First-principles data

crystal; space group; case; theory; remark; result
TiPt2S2Se4; P-3m1; neutral antisite titanium on the platinum sublattice (Ti_Pt), 36-atom supercell, referenced to the pure elements; TPSS; doubtful: it includes the strain energy of another functional's geometry; E_form -1.93 eV
LuAgSn; P-62m; Au substituting for Ag, 11.1% Au; HSE06 hybrid DFT; -; N(E) within ~0.4 eV of EF 0.124 states/eV per atom